DFT results

compound & space group & case & theory & result \\
\hline
Mg$_{3}$SbN & R$\bar{3}$m & - & DFT-r2SCAN & shear modulus G 47 GPa; Young's modulus 117 GPa \\
niobium technetium oxide Nb$_{4}$Tc$_{2}$O$_{15}$ & C2/c & double counting: following, bands: r2scan, kelvin: 600 & r²SCAN+DMFT at 600 K & proportion of states on the magnetic ions at the poorer edge of the DMFT band gap, defined as 0 if the gap is absent or set by a broad band 0.00 % \\